DFT results

compound, system, theory, remark, result
amorphous indium gallium zinc oxide with an atomic ratio of In:Ga:Zn = 3:2:1, "In atom (neighbours O at 2.08, 2.13, 2.22, 2.26, 2.27 and 2.58 Å; nearest metal In at 3.17 Å; 2.59 Å from the defect) at interstitial H (charge +1; as a hydroxyl; nearest metals Ga at 2.4 Å, Zn at 2.4 Å, Zn at 2.6 Å, In at 2.6 Å and In at 2.7 Å)", DFT (r2SCAN), "such values missed their lab check, which had only other elements; a learned potential made the glass", ¹¹⁵In C_Q -230 MHz; EFG tensor asymmetry 0.88
"indium zinc oxide (amorphous, 5 In per 1 Zn)", "In atom (bonded to 6 O; 2.34 Å from the defect) at an O vacancy (charge +2; the missing O was bonded to 4 In; nearest metals In at 2.3 Å, In at 2.7 Å, In at 2.7 Å, In at 2.8 Å and In at 3.4 Å)", HSE06 on r2SCAN geometries, "such values missed their lab check, which had only other elements; a learned potential made the glass", ¹¹⁵In C_Q 174 MHz
"indium gallium oxide (amorphous, 1 In per 1 Ga)", "In atom (bonded to 5 O; 3.07 Å from the defect) (the higher in coupling of 2 such) at interstitial H (charge -1; as H on metal; nearest metals Ga at 1.7 Å, Ga at 2.0 Å, In at 3.1 Å, In at 3.1 Å and In at 3.3 Å)", HSE06 on r2SCAN geometries, "such values missed their lab check, which had only other elements; a learned potential made the glass; usually not the lowest form at this charge", ¹¹⁵In C_Q 192 MHz
"indium gallium oxide (amorphous, 3 In per 1 Ga)", "In atom (bonded to 6 O; to 7 O without the defect; 2.59 Å from the defect) at an O vacancy (charge +2; the missing O was bonded to 2 In and 2 Ga; nearest metals Ga at 2.0 Å, Ga at 2.1 Å, In at 2.6 Å, In at 2.7 Å and In at 3.6 Å)", DFT (r2SCAN), "such values missed their lab check, which had only other elements; a learned potential made the glass", ¹¹⁵In C_Q 206 MHz; EFG tensor asymmetry 0.47
"indium zinc oxide (amorphous, 2 In per 1 Zn)", "In atom (bonded to 5 O and 1 H; to 6 O without the defect; 2.08 Å from the defect) at an O vacancy holding one H (charge +1; as H on metal; the missing O was bonded to 3 In and 1 Zn; nearest metals In at 2.0 Å, Zn at 2.2 Å, In at 2.2 Å, In at 2.7 Å and Zn at 3.3 Å)", DFT (r2SCAN), "such values missed their lab check, which had only other elements; a learned potential made the glass", ¹¹⁵In C_Q 147 MHz; EFG tensor asymmetry 0.39
amorphous indium gallium zinc oxide with an atomic ratio of In:Ga:Zn = 5:1:6, "In atom (bonded to 5 O and 1 H; to 6 O without the defect; 2.01 Å from the defect) at an O vacancy holding one H (charge +1; as H on metal; the missing O was bonded to 3 In; nearest metals In at 2.1 Å, In at 2.3 Å, In at 2.5 Å, Zn at 3.4 Å and In at 3.5 Å)", HSE06 on r2SCAN geometries, "such values missed their lab check, which had only other elements; a learned potential made the glass", ¹¹⁵In C_Q -326 MHz
"indium gallium oxide (amorphous, 1 In per 2 Ga)", "In atom (bonded to 6 O at 2.01 to 2.59 Å), pristine, quenched model 3", DFT (r2SCAN), "such values missed their lab check, which had only other elements; a learned potential made the glass; the sign means little, as η is near 1", ¹¹⁵In C_Q -231 MHz; EFG tensor asymmetry 0.99
a-In2O3, "In atom (neighbours O at 2.11, 2.11, 2.12, 2.18 and 2.19 Å; nearest metal In at 3.24 Å; 2.35 Å from the defect) at an O vacancy (charge +2; the missing O was bonded to 3 In; nearest metals In at 2.2 Å, In at 2.3 Å, In at 2.4 Å, In at 3.1 Å and In at 3.2 Å)", DFT (r2SCAN), "such values missed their lab check, which had only other elements; a learned potential made the glass", ¹¹⁵In C_Q 211 MHz; EFG tensor asymmetry 0.59
amorphous In-Ga-Zn oxide (In:Ga:Zn = 1:4:1), "In atom (bonded to 6 O; 3.57 Å from the defect) at an O vacancy holding one H (charge +1; as H on metal; the missing O was bonded to 1 In and 2 Ga; nearest metals Ga at 2.0 Å, In at 2.1 Å, Ga at 2.2 Å, Ga at 3.1 Å and In at 3.6 Å)", HSE06 on r2SCAN geometries, "such values missed their lab check, which had only other elements; a learned potential made the glass", ¹¹⁵In C_Q 140 MHz
amorphous indium gallium zinc oxide with an atomic ratio of In:Ga:Zn = 10:1:1, "In atom (bonded to 5 O; 3.59 Å from the defect) at an O vacancy (charge +2; the missing O was bonded to 2 In and 1 Ga; nearest metals Ga at 1.3 Å, In at 2.4 Å, In at 2.5 Å, Zn at 2.9 Å and In at 3.3 Å)", LAK on r2SCAN geometries, "such values missed their lab check, which had only other elements; a learned potential made the glass; includes a lasting rearrangement of the glass", ¹¹⁵In C_Q 191 MHz
"indium zinc oxide (amorphous, 1 In per 2 Zn)", "In atom (with a share of the trapped electrons; neighbours O at 2.16, 2.17, 2.22 and 2.34 Å; nearest metal Zn at 2.80 Å; 1.85 Å from the defect) at an O vacancy holding one H (charge -1; as H on metal; the missing O was bonded to 2 In and 2 Zn; nearest metals In at 1.9 Å, Zn at 2.1 Å, Zn at 2.1 Å, In at 2.2 Å and Zn at 3.5 Å)", LAK on r2SCAN geometries, "such values missed their lab check, which had only other elements; a learned potential made the glass; it may ionize in a larger cell; metals trap two of the electrons, and in HSE06 such forms are almost never as stable as charge +1", ¹¹⁵In C_Q 186 MHz; EFG tensor asymmetry 0.71
"indium gallium oxide (amorphous, 2 In per 1 Ga)", "In atom (bonded to 7 O; to 6 O without the defect; 3.53 Å from the defect) at an O vacancy holding one H (charge +1; as H on metal; the missing O was bonded to 1 In and 2 Ga; nearest metals In at 1.6 Å, Ga at 1.9 Å, Ga at 3.2 Å, In at 3.2 Å and Ga at 3.3 Å)", LAK on r2SCAN geometries, "such values missed their lab check, which had only other elements; a learned potential made the glass; includes a lasting rearrangement of the glass", ¹¹⁵In C_Q 127 MHz
amorphous indium gallium zinc oxide with an atomic ratio of In:Ga:Zn = 4:1:1, "In atom (bonded to 5 O; 3.25 Å from the defect) at interstitial H (charge +1; as a hydroxyl; nearest metals Zn at 2.5 Å, In at 2.6 Å, In at 2.6 Å, In at 3.3 Å and Zn at 3.4 Å)", DFT (r2SCAN), "such values missed their lab check, which had only other elements; a learned potential made the glass", ¹¹⁵In C_Q 155 MHz; EFG tensor asymmetry 0.31